Compound	Symmetry	experiment	Functional	Remark	TO(Γ) frequency [cm⁻¹]
KF	Fm3̄m	zone-centre TO phonon = 190 cm⁻¹ (cubic)	optB88-vdW	-	197
monoclinic GaTe	-	-	PBE+D3	the highest polar mode's	269
tetragonal Na3SbS4	P-421c	-	HSEsol	the highest polar mode's	406
RbClO₃	R3m	-	r²SCAN+D3	the highest polar mode's	946